DFT results

[RPBE] InSb [No. 216], fully relaxed (111)[11-2] shear deformation (remark: the same calculation in r2SCAN missed its lab check): ideal shear strength τ_max (first peak of true stress vs. strain) = 2.46 GPa
[DFT (PBEsol)] CuI [No. 216], fully relaxed (111)[11-2] shear deformation (remark: the same calculation in r2SCAN missed its lab check; another distortion may set in much earlier): ideal shear strength τ_max (first peak of true stress vs. strain) = 2.49 GPa
[RPBE] Al3Nb [No. 139], tI8 D0₂₂, shear loading on (001) toward [010], all other stresses relaxed (remark: the same calculation in r2SCAN missed its lab check; in r2SCAN an instability sets in before the peak): ideal shear strength τ_max (first peak of true stress vs. strain) = 17.7 GPa
[DFT (PBEsol)] TiSi2 [No. 63], C49 structure with a < c < b, shear stress on (010) along [001] only, all other components zero (remark: the same calculation in r2SCAN missed its lab check): ideal shear strength τ_max (first peak of true stress vs. strain) = 16.8 GPa